First-principles data

| crystal | case | method | remark | result |
|---|---|---|---|---|
| SiO2 on Si0.5Ge0.5(001) strained to Si | Si dangling bond (backed by two Si and one Ge, a centre of the Pb family) with added F near the interface, 0.9 Å into the Si0.5Ge0.5 from interface 1 | HISS | one site in one model; one charge is only metastable; a lower structure may be missing; the passivant doesn't stay bonded at the defect; the defect moves or rebonds away from this site; its rebonding leaves an atom further out short of a bond; the same calculation in HSE06 missed its lab check | thermodynamic charge transition level ε(0/-1) referenced to the Si0.5Ge0.5 valence band maximum 2.63 eV |
| substitutional In on an Al site near the amorphous Al2O3/amorphous InGa3Zn2O8 interface | site in the amorphous Al2O3 film, 0.9 Å off interface 1, CN = 6 (O) | HISS | one site in one model; shallow levels aren't counted | Fermi-level-independent charge state in the band gap of amorphous InGa3Zn2O8 0.00 e |
| fifth transition state in the aqueous cleavage of the Si-H bond of SiF3-H by HF2⁻ with NH4⁺ | 3 further explicit waters, etchant at 1 mol/L, its parts already together, associative path; at this point: Si-H breaks and H transfer | B3LYP-D4/C-PCM | - | Si–H(leaving group) distance 1.688 angstrom; imaginary-mode frequency ν_i (magnitude) 573 cm^-1 |
| amorphous In-Ga-Zn-O (In:Ga:Zn = 2:1:3) | O atom (bonded to 2 In, 1 Ga and 1 Zn; 3.47 Å from the defect) at an O vacancy with two H 3.6 and 3.9 Å away (charge +2; as one H on metal and a hydroxyl; the missing O was bonded to 1 In and 3 Zn; the metals nearest to the vacant site are Zn at 1.7 Å, Zn at 2.2 Å, Zn at 2.2 Å, In at 2.5 Å and Zn at 3.0 Å) | HSE06 on r²SCAN geometries | such values missed their lab check; a learned potential made the glass | ¹⁷O quadrupolar coupling constant C_Q -2.83 MHz |
| amorphous In-Ga-Zn oxide (In:Ga:Zn = 5:1:6) | Zn atom (bonded to 4 O; 3.09 Å from the defect) at an O vacancy holding two H (charge +2; as one H on metal and a hydroxyl; the missing O was bonded to 2 In and 1 Ga; nearest metals Ga at 1.8 Å, In at 2.3 Å, In at 2.4 Å, Zn at 3.4 Å and Zn at 3.7 Å) | r2SCAN | not checked against measurements; a learned potential made the glass; without the cell's charged background, about 0.2 eV higher per unit of positive charge; with the core hole its sign may differ | Zn 1s binding energy shift in the initial-state approximation, relative to the Zn mean in the pristine film 0.26 eV; initial-state Zn 1s core-level shift (CLS) from the same atom's binding energy in the pristine structure 0.04 eV |
| otherwise clean GaAs(001)-c(4×4)α | reaction CH3* + H* → CH4(g) (recombinative desorption) at the two atoms of one dimer (Ga-CH3 and As-H), central member of a block of dimers, supercell area 1.28 nm² | r²SCAN+rVV10 | not checked against measurements; the surface rearranged as it relaxed | reaction energy including product desorption -0.23 eV; ΔE_r to the adsorbed product state, prior to desorption -0.39 eV; energy of desorption of the gaseous product 0.16 eV |
| β-gallia | beryllium-zirconium pair (Be_{Ga}–Zr_{Ga}), charge +1, spin 1/2, on the Ga site with 4 O at a mean 1.84 Å and the Ga site with 6 O at a mean 2.00 Å, about C1 symmetry, nucleus: Ga with 6 O at 1.92 to 2.11 Å, 2.11 Å from the atom with the most spin | DD-PBE0 on HSE06 geometries | - | e²qQ/h for ⁶⁹Ga 22.2 MHz; spin density integrated over the atom's Voronoi cell -0.006 electrons |
| ScF3(100) at its fivefold site | ligand transfer F* + AlCl(CH3)2 → CH3* + AlFCl(CH3), which hands CH3 to a top Sc atom (originally bonded to 5 F; already with 1 CH3 in place of as many F), 1.62 nm² cell | ωB97M-V//r²SCAN+rVV10 | not checked against measurements; other bonds change too; the product has a lower form | reaction energy from the separated reactants to the separated products 1.85 eV; ΔE_des of the gaseous product 2.25 eV |